Y4Pd3 in I-43d was studied in r²SCAN, where its volume equals 24.1 Å^3/atom.